amorphous HfO2 film surface with an areal OH density of 6.7/nm², reaction O-H* + Hf(NMe2)4 → O-Hf(NMe2)3* + HNMe2 (Hf(NMe2)4 = tetrakis(dimethylamido)hafnium) at a full inhibitor layer of 2,2,6,6-tetramethyl-3,5-heptanedione (enol) (bound by Hthd + OH* → C11H19O2* + H2O; 1.7 per nm²), 1.19 nm² supercell; optB88-vdW//r²SCAN+rVV10 (remark: not checked against measurements; a surface atom is drawn up, over an unknown barrier; an unconfirmed saddle; one patch of a glass that a learned potential made); transition-state energy (relative to the separated reactants) 0.95 eV; activation barrier (from the adsorbed state) 1.87 eV; shift of the transition-state energy by the inhibitor (inhibited less uninhibited surface, each at its best site) 2.96 eV
polar Pca2₁ phase of ZrO2 with 6.25 cat.% Ti, coherent with the (001) plane of the polar phase at +1% biaxial strain, in its own most stable orientation, one SQS supercell (Zr30Ti2O64); r²SCAN+rVV10; mean Bader charge of Ti 2.35 e; mean Bader charge of Zr 2.69 e; mean Bader charge of O -1.33 e
Cl on O's site in amorphous In-Zn oxide (In:Zn = 1:5), at an O site originally bonded to Zn at 1.96 Å, Zn at 1.99 Å, Zn at 2.01 Å, Zn at 2.09 Å, Fermi level at the conduction band minimum, against ½Cl2 and ½O2; HISS (remark: a learned potential made the glass; not checked against measurements; one site in one model); formation energy (charge +1) 1.87 eV
m-zirconia, Re on the Zr site (ReZr), total magnetic moment 1 μB for q = -2 and 0 μB for q = -3; HISS (remark: one charge is never the lowest (negative U); the spin is unsure); mass-weighted displacement ΔQ between the charge states (-2/-3) 7.86 amu^½ Å; largest displacement of an atom between the charge states (-2/-3) 0.98 Å
the gas-phase dissociation HfCp(NMe2)⁻ → HfCp + NMe2⁻; ωB97M-V//ωB97X-D3(BJ) (remark: not checked against measurements); dissociation energy at 0 K 3.66 eV
a-Ga-Zn-O (cation ratio Ga:Zn = 2:1), O atom (neighbours Ga at 1.87 Å (which has 3 O), Ga at 1.95 Å (5 O), Zn at 2.10 Å (4 O), Ga at 2.20 Å (5 O); 2.94 Å from the defect) at an O vacancy (charge +1; the missing O was bonded to 2 Ga and 2 Zn; nearest metals Ga at 1.8 Å, Ga at 2.0 Å, Zn at 2.5 Å, Zn at 2.5 Å and Zn at 2.8 Å); HSE06 on r²SCAN geometries (remark: a learned potential made the glass; this form is never the stable one in HSE06); net s spin on the atom (in its PAW sphere) 0.006 electrons; net p spin on the atom (in its PAW sphere) 0.049 electrons
reaction cyclo[CH2CH2CH2CHCH]* → cyclo[CH2CH2CHCHCH]* + H* on Mo/Si-terminated tetragonal MoSi2(110); r²SCAN+rVV10//rev-vdW-DF2 (remark: the same calculation in rev-vdW-DF2 missed its lab check); activation barrier from the adsorbed reactant 0.67 eV; energy of the transition state relative to the gas-phase reactant -0.66 eV
gas-phase reaction InF3(SMe2) → InF3 + Me2S; PBE0-D3(BJ); In-S distance to the leaving ligand in the reactant 2.594 Å; total Wiberg-Mayer bond order to the leaving ligand 0.50; relaxed force constant of the bond that breaks 86 N/m; Bader charge on the leaving ligand in the reactant 0.23 e; electronic dissociation energy to unrelaxed fragments 153 kJ/mol
thermally activated (plasma-free) ALD of CoSi2 on CoSi2(111) with Si termination, half-cycles in the order CoCl2, SiH3Cl, doses: 10 Pa for 2 s then 100 Pa for 10 s, with 5 s purges; a mean-field microkinetic model on optB88-vdW//rev-vdW-DF2 (worse than guessing on published processes) (remark: this model missed its lab check; growth from the precursor alone may be false; some by-products' volatility is assumed; saturation is unsure, as dense layers rebuild the surface; a dose's limit may be the assumed depth at some temperatures; near this end, the cycles swing, perhaps falsely, and their mean is taken); lowest temperature of the ALD window (scanned from 50 to 400 °C) 225 °C
Si dangling bond (backed by three O) with B in place of the Si near the interface of SiO2 on Si(001), a-SiO2 side of interface 1, d = 3.1 Å; DFT (r2SCAN) (remark: one site in one model; shallow levels aren't counted); stable charge across the gap of Si 0.00 e
In–O bond cleavage in In(OH)2(H2O)-OIn(OH)2(H2O) (a cluster model of In2O3) by H2SO4 in aqueous solution, via initial addition of the incoming ligand to the metal, 1 M etchant as a preformed complex, 3 added explicit waters; ωB97M-V/SMD//B3LYP-D4 (remark: this method missed its lab check; includes the metal's uptake of water; the metal may hold too few waters; forms with a further bridge, which can be much lower, were left out); Gibbs energy of the reactant complex relative to the separated reactants (25 °C) -125.4 kJ/mol; Gibbs energy of the first transition state relative to the separated reactants (In-O forms, 25 °C) -113.2 kJ/mol; Gibbs energy of the first intermediate relative to the separated reactants (with the bond whole and a new group other than water on the metal, 25 °C) -160.1 kJ/mol; Gibbs energy of the second transition state relative to the separated reactants (2 H transfers, 25 °C) -113.4 kJ/mol; Gibbs energy of the second intermediate relative to the separated reactants (with the bond whole and a new group other than water on the metal, 25 °C) -118.4 kJ/mol; Gibbs energy of the third transition state relative to the separated reactants (In-O breaks, 25 °C) -99.2 kJ/mol
gas-phase reaction Al(CH3CH(CH2)CH3)2(CH3O) → Al(CH3CH(CH2)CH3)(CH3O) + CH3CH(CH2)CH3; ωB97M(2)//PBE0-D3(BJ) (remark: not checked against measurements); reaction enthalpy at 298 K 331.9 kJ/mol
gas-phase reaction Ru(chd)(CO)2 + C6H5OH → RuH(OC6H5)(chd)(CO)2, second reactant: a molecular model of a phenolic hydroxyl; surface modeled: an oxidised carbon mask, or a resist; chd: 1,3-cyclohexadiene; ωB97M-V//ωB97X-D3(BJ) (remark: not checked against measurements); reaction enthalpy at 298 K -23.3 kJ/mol; Gibbs energy of reaction at 100 °C and 1 bar 42.5 kJ/mol; Gibbs energy of reaction at 200 °C and 1 bar 61.3 kJ/mol; Gibbs energy of reaction at 300 °C and 1 bar 79.9 kJ/mol; Gibbs energy of reaction at 400 °C and 1 bar 98.6 kJ/mol
gaseous Al2Cl6 in the saturated vapor over solid AlCl3, layered structure, space group C2/m, 2 formula units per primitive cell; r²SCAN-D4//rev-vdW-DF2 (remark: the same calculation in rev-vdW-DF2 missed its lab check on differences between like compounds; melting and decomposition are ignored); mole fraction (at the temperature where the vapor pressure is 1 Torr) 1
iridium (Ir) in #225, freestanding 0.68 nm thick membrane with (110) surface orientation, made, 5 monolayers; RPBE on rescaled r²SCAN geometries (remark: not checked against measurements); excess energy over the bulk crystal (0 K) 0.692 eV/atom; excess energy per nominal surface area (0 K) 2.59 J/m²
Sr (single atom) / free-standing pristine 1L 1H-TaS2, saddle-point geometry for through-sheet diffusion; rev-vdW-DF2; deformation energy of the sheet 6.66 eV
gas-phase ion-pair formation e⁻ + BCl(OEt) → B(OEt)⁺ + Cl⁻ + e⁻; B2GP-PLYP-D3(BJ)//ωB97X-D3(BJ) (remark: not checked against measurements); thermochemical threshold energy at 0 K 8.27 eV
a-Ga-Zn-O (cation ratio Ga:Zn = 1:5), H atom (neighbours Zn at 1.82 Å (which has 4 O), Zn at 1.84 Å (4 O); nearest O at 2.49 and 2.49 Å) with the most spin in its sphere at interstitial H (charge 0; as H on metal; nearest metals Zn at 1.8 Å, Zn at 1.8 Å, Zn at 2.7 Å, Zn at 2.9 Å and Zn at 2.9 Å); LAK on r²SCAN geometries (remark: a learned potential made the glass; this form is never the stable one in HSE06); net s spin on the atom (in its PAW sphere) 0.170 electrons
bare Pt(111), surface Pt atom (bonded to 9 Pt, and to C and Mo of the adsorbate; 0.1 Å above the adsorbate-free surface's top heavy atom) beside the adsorbed product of the step Mo(CO)6 → Mo(CO)5* + CO*, coverage 0.94 per nm²; r²SCAN+rVV10 (remark: the program warned about the relaxation's electronic state; the product may have lower forms); shortest bond length Pt-Pt 2.68 Å; longest bond length Pt-Pt 3.12 Å; bond length Pt-C (to the adsorbate) 2.14 Å; bond length Pt-Mo (to the adsorbate) 2.65 Å
indium (In) in #139, relaxed using the r2SCAN functional; hybrid DFT (HSE06); mean Fermi velocity 18.3 ×10⁵ m/s
pair of neutral F atoms in vacuum, most stable electronic state found, E = 0 for the dissociated atoms; scalar-relativistic PBE0 (remark: not checked against measurements); interaction energy (0.7 Å apart) 56.05 eV; interaction energy (0.8 Å apart) 28.21 eV; interaction energy (0.9 Å apart) 13.37 eV; interaction energy (1 Å apart) 5.487 eV; interaction energy (1.1 Å apart) 1.397 eV; interaction energy (1.2 Å apart) -0.589 eV
Mo2OsB2 in #58, structure optimized with r2SCAN, axes chosen so that b > a > c; LAK + Boltzmann transport with a constant mean free path (remark: the same calculation in r2SCAN missed its lab check); ordinary weak-field Hall coefficient at 295 K (negative if electron-like) (field along a) -2.40 ×10⁻¹⁰ m³/C; ordinary weak-field Hall coefficient at 295 K (negative if electron-like) (field along b) -0.700 ×10⁻¹⁰ m³/C; ordinary weak-field Hall coefficient at 295 K (negative if electron-like) (field along c) 0.459 ×10⁻¹⁰ m³/C; ordinary weak-field Hall coefficient at 295 K (negative if electron-like) (averaged over directions) -0.881 ×10⁻¹⁰ m³/C
diamond cubic Si in Fd-3m, C on Si's site next to interstitial H, net spin 1 μB at charge 0 and 0 μB at charge -1; DFT (r2SCAN) (remark: one charge would lose its carrier to a band; such values missed their lab check); relaxation energy (charge 0, from the geometry of charge -1) 0.08 eV; Huang Rhys factor (charge 0, from the geometry of charge -1) 3.2; effective phonon energy (charge 0, along the 0/-1 configuration coordinate) 23 meV; relaxation energy (charge -1, from the geometry of charge 0) 0.05 eV; Huang Rhys factor (charge -1, from the geometry of charge 0) 2.5; effective phonon energy (charge -1, along the 0/-1 configuration coordinate) 20 meV
In-Ta co-doped m-Hf0.5Zr0.5O2 (P21/c), 3.12 cat% In and 3.12 cat% Ta, fully relaxed, single Hf15Zr15InTaO64 SQS; DFT (PBEsol) (remark: not checked against measurements); energy relative to the polar Pca21 phase -53.3 meV per formula unit
bare W(110), reaction HfCl4 → HfCl3* + Cl* at a full inhibitor layer of pentanenitrile (bound by BuCN → C5H8N* + ½ H2; 2.7 per nm²), 1.48 nm² cell; optB88-vdW//r²SCAN+rVV10 (remark: not checked against measurements); reaction energy (from the separated reactants to the adsorbed products) -0.79 eV
gas-phase reaction InHMe2 → InHMe + Me; PBE0-D3(BJ) (remark: not checked against measurements); bond dissociation enthalpy at 298 K 258.8 kJ/mol; reaction entropy at 298 K and 1 bar 149 J/(mol K)
aluminum nitride (AlN), vanadium on the Al site, charge state +2, free-carrier scattering neglected, defect concentration 1 × 10²⁰ cm⁻³; HSE06 (partly with r²SCAN force constants) + T-matrix and Boltzmann transport (remark: the same calculation in r2SCAN missed its lab check on dopants that give free carriers; the defect's scattering is probably a little low); mean phonon-defect scattering rate (2 THz) 0.26 ns⁻¹; mean phonon-defect scattering rate (3 THz) 1.4 ns⁻¹; mean phonon-defect scattering rate (4 THz) 4.9 ns⁻¹; mean phonon-defect scattering rate (6 THz) 39 ns⁻¹; mean phonon-defect scattering rate (8 THz) 70 ns⁻¹; mean phonon-defect scattering rate (12 THz) 120 ns⁻¹
oxidative addition reaction [Ru(tmm)(CO)2] + CH3OH → [RuH(CH3O)(tmm)(CO)2] in the gas phase, tmm: trimethylenemethane; transition-state theory with Eckart tunneling on ωB97M-V//ωB97X-D3(BJ) (remark: this method missed its lab check on rates; may be far slower at low pressure); log10 of the reaction probability per collision (100 °C, high-pressure limit) -19.0; log10 of the reaction probability per collision (200 °C, high-pressure limit) -16.2; log10 of the reaction probability per collision (300 °C, high-pressure limit) -14.3; log10 of the reaction probability per collision (400 °C, high-pressure limit) -13.0
dried amorphous SiO2 surface with strained, exposed Si and a free OH density of 1.4 nm⁻², C atom (in C3H9HfO3; bonded to 3 H and O; C-O 1.45 Å) of reacted Hf(OMe)4 (split into C3H9HfO3 (on O and Si) and CH3O (on Si)), adsorbed at a surface density of 0.69 × 10¹⁴ per cm²; PBEsol ΔSCF on r²SCAN+rVV10 geometries (remark: its lab check passed, but had no case like this; one small patch, and a learned potential made the glass; the surface is metastable, as it has a lower form; other products may be lower); core-level C 1s binding energy (from the vacuum level of the adsorbate-free surface, calibrated to one measured line) 292.67 eV
rutile germanium dioxide, interstitial N (N_i) diffusion, path: the lowest for long-range travel, charge -1; DFT (r2SCAN) (remark: a rival form or path lies close; not checked against measurements); migration barrier at a hydrostatic volume change of -1.5% 1.991 eV; migration barrier at a hydrostatic volume change of +1.5% 2.128 eV; migration barrier at -2% biaxial strain in the (001) plane 1.629 eV; migration barrier at +2% biaxial strain in the (001) plane 2.416 eV; migration barrier at -1% strain under uniaxial stress along [100] in the most favourable orientation 2.040 eV; migration barrier at +1% strain under uniaxial stress along [100] in the most favourable orientation 2.143 eV
amorphous InGaZnO4 with an O vacancy, structure 5, 168 atoms per cell, EF = EC, μ = ½E(O2); HISS (remark: a learned potential made the glass; not checked against measurements; corrected for the glass's own relaxation); lowest formation energy plus long-range migration barrier (charge +2) 4.57 eV
4H-silicon carbide in #186, vacancy-F pair (V_Si–F_i), 4H polytype, charge -1, spin 1, on the hexagonal site of Si, about Cs symmetry, nucleus: Si with 4 C at 1.82 to 1.90 Å, 1.82 Å from the atom with the most spin, mean of 4 alike; hybrid DFT (HSE06) (remark: the isotropic part lacks core polarization); isotropic ²⁹Si hyperfine coupling a 12.7 MHz; axial ²⁹Si hyperfine coupling b (A∥ = a + 2b) 0.26 MHz